Computed values

| formula | symmetry | system | method | remark | result |
|---|---|---|---|---|---|
| WMoS2Se2 | C2/m | - | rev-vdW-DF2 | - | hole mass (harmonic mean over directions) 1.032 m_e |
| Sc6Sb2As3Te | C2/m | neutral antisite tellurium on the arsenic sublattice (site 1 of 2), relative to the pure elements, supercell of 36 atoms | DFT-r2SCAN | - | formation energy 0.7 eV |
| HfTi2Ga2 (100) surface | P4/mbm | 10.8 Å thick | DFT-PBEsol | - | density of states within about 0.2 eV of the Fermi level 1.199 states/eV per atom |
| MnAu5Al | P4/mmm | - | DFT-r2SCAN | - | lattice constant a 4.204 Å; lattice constant c 6.991 Å |
| Pd6Sb2P | P-62m | (10-10) surface, 6.0 Å film | DFT-PBEsol | - | work function 4.6 eV |
| SrScPt2In | I-4m2 | neutral scandium monovacancy, 25-atom simulation cell | optB88-vdW | - | density of states within about 0.4 eV of the Fermi level 0.614 states/eV per atom |
| Cr12SnSi3 | Fm-3 | - | MACE-MPA-0 (machine-learned potential) | - | bulk modulus 222 GPa |
| Ca8Y | I4/mmm | neutral antisite yttrium on the calcium sublattice (next to 10 Ca and 2 Y), 27-atom simulation cell | DFT-HSE06 | - | density of states within about 0.4 eV of the Fermi level 0.975 states/eV per atom |
| Sr6AgPt | R-3 | - | SG4 | - | density of states within about 0.4 eV of the Fermi level 0.772 states/eV per atom |
| Ag2AuGaF6 | C2/m | (010) surface, 8.5 Å film | r²SCAN+D3(BJ)-ATM | doubtful: it includes the strain energy of another functional's geometry | surface energy 0.4 J/m2 |
| Ag4Al5 (001) surface | P-1 | 13.5 Å thick | DFT-PBEsol | - | surface energy 0.9 J/m2 |
| BaZn2AlSn | I4mm | - | r²SCAN+D3(BJ)+SOC | - | formation energy -0.4 eV/atom |